Computed values

We ran r²SCAN on r²SCAN+rVV10 geometries on a surface O atom (bonded to H and 2 Al, and to Ti of the adsorbate; donating 2 H bonds to O; 0.2 Å above the adsorbate-free surface's top heavy atom) beside intact adsorbed Ti(OMe)4 on hydroxylated α-Al2O3 (0001) facet with bridge-bonded OH at a surface concentration of 15.3/nm² (coverage 0.73 per nm²) and found that its Bader atomic charge q(O) in the electronic ground state is -1.48 e and its Bader charge on core-ionised O, counting the hole's positive charge is -0.93 e.